r²SCAN+D3(BJ) gives BiSbSeTe2 (space group R-3m, no. 166) a unit-cell parameter a of 4.249 Å, a c lattice constant of 61.23 Å, a mass density of 6.919 g/cc, an average distance from each atom to its closest neighbor of 3.012 Å and an average interlayer spacing of 10.21 Å.